DFT results

Q: What does LAK on r2SCAN geometries give for an O atom (bonded to 1 In, 1 Ga and 1 Zn; 2.65 Å from the defect) at interstitial H (charge -1; as H on metal; nearest metals In at 1.9 Å, In at 2.0 Å, In at 2.2 Å, Zn at 2.9 Å and Ga at 3.2 Å) in amorphous multicomponent oxide with In, Ga and Zn cations in a mole ratio of 2:2:1 (remark: such values missed their lab check; a learned potential made the glass; usually not the lowest form at this charge)?
A: The quadrupole coupling C_Q of ¹⁷O is 5.67 MHz.

Q: What does r2SCAN+rVV10 give for the reaction N-H* + BuCHCH2 → N-(BuCHCH2·H)* (BuCHCH2 = 1-hexene) on a-Si₃N₄ with 4.3 NH₂/nm² and 4.3 NH/nm² (1.16 nm² supercell) (remark: one patch of a glass that a learned potential made; the slab has a lower form)?
A: The H-C distance at the transition state (a bond that the reaction forms) is 1.43 Å, the C-N distance at the transition state (a bond that the reaction forms) is 1.91 Å, the N-H distance at the transition state (a bond that the reaction breaks) is 1.28 Å, the lower bound on the transition state's imaginary frequency is 1240 cm-1 and the zero-point correction to the transition-state energy (relative to the separated reactants) is -0.03 eV.

Q: What does transition-state theory on HSE06-D3(BJ)//r2SCAN+rVV10 give for MoO2Cl2 adsorbed on a full inhibitor layer of aniline (bound by aniline + OH* → C6H6N* + H2O; 2.3 per nm²), less one molecule per cell, on hydroxylated monoclinic ZrO₂ (1̄11) surface with a bridging OH density of 4.5 nm⁻² (1.33 nm² supercell, gas pressure 10 Pa) (remark: not checked against measurements; with estimated vibrations)?
A: The log10 of the equilibrium fractional coverage by the intact molecule, ignoring reactions (400 °C) is 0.0.

Task: estimate the HSE06 result for an unsaturated bond on a Si atom bonded to three C atoms, close to the interface of SiO₂ on 4H-SiC(11̄00) (0.2 Å into the 4H-SiC from interface 1, total charge 0, reaction: Si• + H2 → Si-H + H) (remark: one path at one site in one model; a doubtful saddle; no saddle lies above both ends; this method missed its lab check).
Answer: forward barrier 0.96 eV

Q: What does HSE06+rVV10 on r2SCAN+rVV10 geometries give for one K atom on free-standing monolayer h-BN with a six-atom hole (one ring) (remark: not checked against measurements; the saddle is unconfirmed; leaving the opening costs more)?
A: The barrier to pass through the sheet from where it lands is 0.00 eV.

Task: estimate the HSE06 result for Ca on Si's site in 4H-SiC in P63mc (in its lowest form at each charge) (remark: the spin is unsure; not checked against measurements).
Answer: transition level above the valence band top at a hydrostatic volume change of -1.5% (0/-1) 1.122 eV, transition level above the valence band top at a hydrostatic volume change of +1.5% (0/-1) 1.095 eV, transition level above the valence band top at -2% biaxial strain in the (001) plane (0/-1) 1.074 eV, transition level above the valence band top at +2% biaxial strain in the (001) plane (0/-1) 0.965 eV, transition level above the valence band top at -1% strain under uniaxial stress along [100] in the most favourable orientation (0/-1) 1.049 eV and transition level above the valence band top at +1% strain under uniaxial stress along [100] in the most favourable orientation (0/-1) 1.061 eV

Q: What does r2SCAN-D4//ωB97X-D3(BJ) give for the gas-phase dissociation AlMe2(OPh) → AlMe(OPh) + CH3 (remark: not checked against measurements)?
A: The bond dissociation energy at 0 K is 3.27 eV.

Task: estimate the HSE06 on r2SCAN geometries result for an O atom (bonded to 2 In, 1 Ga and 1 Zn; 3.00 Å from the defect) at an O vacancy holding two H (charge 0; as two H on metals; the missing O was bonded to 1 Ga and 3 Zn; nearest metals Zn at 1.7 Å, Zn at 1.9 Å, Zn at 1.9 Å, Ga at 2.4 Å and In at 3.5 Å) in amorphous In-Ga-Zn oxide (In:Ga:Zn = 1:2:1) (remark: such values missed their lab check; a learned potential made the glass; includes a lasting rearrangement of the glass).
Answer: quadrupole coupling C_Q of ¹⁷O 2.89 MHz